When the (110) Ba2ZnSb2 surface (Ibam, No. 72) (top layer Ba, then Sb) is calculated with r2SCAN+rVV10, the surface energy γ is 0.56 J/m^2.
When the (20-1) Mn3Au11 surface (C2/m, No. 12) (top layer a half layer of Au, then Au, Au, Au and Mn) is calculated with r²SCAN, the surface energy γ is 1.19 J/m^2.
We ran r2SCAN+U on the (110) inverse spinel NiAl2O4 surface (P4_122, No. 91) (top layer a half layer of Al, then Ni2Al2O6) and found that its surface energy γ is 1.51 J/m^2.
We ran r²SCAN on the (201) U2Ir2Sn surface (P4/mbm, No. 127) (top layer Ir, then U) and found that its surface energy γ is 1.25 J/m^2.
When the (110) Ru2FeAl surface (Fm-3m, No. 225) (top layer Ru2FeAl, then Ru2FeAl) is calculated with r²SCAN, the surface energy γ is 2.62 J/m^2.
We ran r²SCAN on the (112) LaIr2GaSi surface (P4/nmm, No. 129) (top layer Si, then Ir) and found that its surface energy γ is 1.40 J/m^2.
When the (10-11) surface of Gd6IrO12 (R-3) (ending in O over O and Gd) is calculated with r²SCAN, the surface energy γ is 1.43 J/m^2.
When the (100) BaSm2PtO5 surface (P4/mbm, No. 127) (top layer Sm, then 2 O) is calculated with r²SCAN, the surface energy γ is 1.54 J/m^2.
When the (001) arsenopyrite-type RuSbS surface (top layer Sb, then S) is calculated with r²SCAN, the surface energy γ is 1.18 J/m^2.
We ran r²SCAN on the (001) beta-CdP2 surface (P4_32_12, No. 96) (top layer Cd, then P) and found that its surface energy γ is 0.49 J/m^2.
When the (101) Co4Ga surface (I4/m, No. 87) (top layer a half layer of Ga, then Co) is calculated with r²SCAN, the surface energy γ is 2.29 J/m^2.
When the (100) BaAl2Se4 surface (P4/nbm, No. 125) (top layer 2 Se, then BaAl2) is calculated with r2SCAN+rVV10, the surface energy γ is 0.36 J/m^2.
We ran r²SCAN on the (110) SrPdGa3 surface (Cmcm, No. 63) (top layer Pd, then Sr) and found that its surface energy γ is 0.96 J/m^2.
When the (101) zircon-type HfSiO4 surface (top layer Hf, then 2 O) is calculated with r²SCAN, the surface energy γ is 1.76 J/m^2.
We ran r²SCAN on the (100) FeCuSb surface (P4/nmm, No. 129) (top layer FeCuSb, then FeCuSb) and found that its surface energy γ is 1.12 J/m^2.
We ran r²SCAN on the (001) Cu3FeS4 surface (I-42m, No. 121) (top layer a half layer of Cu, then 2 S) and found that its surface energy γ is 0.62 J/m^2.